[r²SCAN] TiTaNb2Mo in P2_1/m: shear elastic modulus = 62.1 GPa, Young's modulus E = 167 GPa, Poisson coefficient = 0.35, density = 9.85 g/cm³, bulk modulus under hydrostatic loading = 184 GPa, universal anisotropy index (5G_V/G_R + K_V/K_R − 6) = 0.14